DFT results

CsLiTiF6 (P312) / PBEsol (remark: without LO-TO splitting) / highest Γ-point phonon frequency 598 cm^-1
ScCo2Ga3 (No. 63) / SCAN+rVV10 (remark: doubtful: the cell isn't fully relaxed) / N(E) within ~0.4 eV of EF 0.503 states/eV per atom
NbMoCN (No. 187), Ti_Mo defect, 1 out of 8 / r2SCAN / cell length a 2.957 Å / cell parameter along the c axis 11.38 Å / doped-site bond distance d_avg, averaged over the 6 nearest neighbours 2.192 Å / atomic volume change ΔΩ/Ω0 0.442 %
IrGeSe, (001) film, about 14 Å thick, orientation given in the ordered crystal's axes, with tellurium in place of the outermost selenium / N12 / work function Φ 4.26 eV
Cs4Rb2SbBi (No. 187) / r2SCAN / cell length a 6.491 Å / cell parameter along the c axis 12.00 Å
A15 V3As (No. 223), Zr_V defect, 1 out of 24 / vdW-DF3-opt1 / ΔE_sub 1.15 eV
Mg5Zn7Ge6O24 (No. 1) / PBEsol / maximum zone-centre phonon frequency ω_max of the modelled cell 788.1 cm^-1 / formation energy referenced to the R-3 phases of Zn2GeO4 and Mg2GeO4 -2.689 meV per atom
Ta7Mo (No. 123), Hf_Mo defect, 1 out of 4 / HSE06 / ΔE_sub 0.59 eV